Simulation summary

Formula; Case; Theory; Remark; Result
elementary step CH3* → CH2* + H* at the Al/Sc-terminated (111) surface of Al3Sc; -; harmonic transition-state theory on optB88-vdW//rev-vdW-DF2; the same calculation in rev-vdW-DF2 missed its lab check on barriers; "log10(kf/s⁻¹) at 200 °C 3.2; log10(kf/s⁻¹) at 300 °C 4.9; log10(kf/s⁻¹) at 400 °C 6.1; log10 of the reverse rate constant in s⁻¹ at 300 °C, per site at unit coverages 1.5"
CC(CF3)O* → CF3CO* + C* on Rh(211); -; harmonic transition-state theory on rev-vdW-DF2; this method missed its lab check on barriers; "log10(kf/s⁻¹) at 200 °C 1.7; log10(kf/s⁻¹) at 300 °C 3.8; log10(kf/s⁻¹) at 400 °C 5.2; log10 of the reverse rate constant in s⁻¹ at 300 °C, per site at unit coverages 2.0"
reaction of adsorbed NH2 with adsorbed O to give adsorbed NH and OH on the Si-terminated hexagonal MoSi2(10-11) surface; -; harmonic transition-state theory on optB88-vdW//rev-vdW-DF2; the same calculation in rev-vdW-DF2 missed its lab check on barriers; "log₁₀(k1/s⁻¹), forward step, per site with θ = 1 for each adsorbed reactant, T = 200 °C 2.7; log₁₀(k1/s⁻¹), forward step, per site with θ = 1 for each adsorbed reactant, T = 300 °C 4.7; log₁₀(k1/s⁻¹), forward step, per site with θ = 1 for each adsorbed reactant, T = 400 °C 6.1; log10 of the reverse rate constant in s⁻¹ at 300 °C, per site at unit coverages 8.0"
reaction Al(Me-amd)(CH3)2* → Al(Me-amd)(CH3)* + CH3* on Al-terminated RuAl(100); Me-amd: N,N'-dimethylacetamidinate; harmonic transition-state theory on r2SCAN+rVV10//rev-vdW-DF2; the same calculation in rev-vdW-DF2 missed its lab check on barriers; "log10(kf/s⁻¹) at 200 °C 5.6; log10(kf/s⁻¹) at 300 °C 7.4; log10(kf/s⁻¹) at 400 °C 8.7; log10 of the reverse rate constant in s⁻¹ at 300 °C, per site at unit coverages 9.7; log10 of the reaction probability per gas-surface collision at 300 °C 0.0"
the reaction MoO2I* → MoO2* + I* on Si-terminated Mo3Si(110); -; harmonic transition-state theory on rev-vdW-DF2; "this method missed its lab check on barriers; the saddle is mainly another motion than the bond's breaking"; "log10(kf/s⁻¹) at 200 °C 8.3; log10(kf/s⁻¹) at 300 °C 9.1; log10(kf/s⁻¹) at 400 °C 9.7; log10 of the reverse rate constant in s⁻¹ at 300 °C, per site at unit coverages 8.7"
AlH3* + CoCl2* → AlH3Cl* + CoCl* on CoAl(110) (Al/Co termination); -; harmonic transition-state theory on optB88-vdW//rev-vdW-DF2; "the same calculation in rev-vdW-DF2 missed its lab check on barriers; the program warned about an electronic state; only an estimate, as no saddle converged"; "log₁₀(k1/s⁻¹), forward step, per site with θ = 1 for each adsorbed reactant, T = 200 °C 13.0; log₁₀(k1/s⁻¹), forward step, per site with θ = 1 for each adsorbed reactant, T = 300 °C 13.1; log₁₀(k1/s⁻¹), forward step, per site with θ = 1 for each adsorbed reactant, T = 400 °C 13.1; log10 of the reverse rate constant in s⁻¹ at 300 °C, per site at unit coverages 9.0"
splitting of surface-bound NH into adsorbed hydrogen and nitrogen atoms on Ru(0001); -; harmonic transition-state theory on RPBE//rev-vdW-DF2; -; "log10(kf/s⁻¹) at 200 °C 3.2; log10(kf/s⁻¹) at 300 °C 5.0; log10(kf/s⁻¹) at 400 °C 6.3; log10 of the reverse rate constant in s⁻¹ at 300 °C, per site at unit coverages 2.6"
the reaction Ir(CH2CHCH2)(CO)3* + O* → Ir(CH2CHCH2)(CO)2* + CO2* on Ir(211); -; harmonic transition-state theory on r2SCAN+rVV10//rev-vdW-DF2; "the same calculation in rev-vdW-DF2 missed its lab check on barriers; a lower path, on which other bonds change too, may exist; the barrier may be far too high, as the path may not begin at the reactant's lowest pose; only an estimate, as no saddle converged"; "log₁₀(k1/s⁻¹), forward step, per site with θ = 1 for each adsorbed reactant, T = 200 °C -7.7; log₁₀(k1/s⁻¹), forward step, per site with θ = 1 for each adsorbed reactant, T = 300 °C -4.1; log₁₀(k1/s⁻¹), forward step, per site with θ = 1 for each adsorbed reactant, T = 400 °C -1.6; log10 of the reverse rate constant in s⁻¹ at 300 °C, per site at unit coverages -14.4"
*WO2 → *WO + *O over W(110); -; harmonic transition-state theory on rev-vdW-DF2; this method missed its lab check on barriers; "log10(kf/s⁻¹) at 200 °C 3.4; log10(kf/s⁻¹) at 300 °C 5.0; log10(kf/s⁻¹) at 400 °C 6.2; log10 of the reverse rate constant in s⁻¹ at 300 °C, per site at unit coverages 6.8; log10 of the reaction probability per gas-surface collision at 300 °C 0.0"
*C2H4 → *CH2CH + *H over Ni(111); -; harmonic transition-state theory on r2SCAN+rVV10//rev-vdW-DF2; the same calculation in rev-vdW-DF2 missed its lab check on barriers; "log10(kf/s⁻¹) at 200 °C 7.7; log10(kf/s⁻¹) at 300 °C 8.7; log10(kf/s⁻¹) at 400 °C 9.3; log10 of the reverse rate constant in s⁻¹ at 300 °C, per site at unit coverages 8.4; log10 of the reaction probability per gas-surface collision at 300 °C 0.0"
CH2CH(O)CH2NC_ad → CH2CHCH2NC_ad + O_ad on δ-Ni2Si (100) (Ni-terminated, axes b < a < c); -; harmonic transition-state theory on r2SCAN+rVV10//rev-vdW-DF2; the same calculation in rev-vdW-DF2 missed its lab check on barriers; "log10(kf/s⁻¹) at 200 °C 7.9; log10(kf/s⁻¹) at 300 °C 8.9; log10(kf/s⁻¹) at 400 °C 9.5; log10 of the reverse rate constant in s⁻¹ at 300 °C, per site at unit coverages 1.0"
the reaction TiHBr3* → TiBr3* + H* on Al-terminated γ-TiAl(110); -; harmonic transition-state theory on rev-vdW-DF2; this method missed its lab check on barriers; "log10(kf/s⁻¹) at 200 °C 8.6; log10(kf/s⁻¹) at 300 °C 9.4; log10(kf/s⁻¹) at 400 °C 9.9; log10 of the reverse rate constant in s⁻¹ at 300 °C, per site at unit coverages 8.3"